crystal & space group & theory & density of states within about 0.4 eV of the Fermi energy [states/eV per atom] \\
\hline
MoSi$_2$ (molybdenum silicide) & Pnma & LAK & 0.090 \\
Ag$_3$Rh$_3$Cu$_6$Al$_4$ intermetallic & Cm & DFT (LDA) & 0.299 \\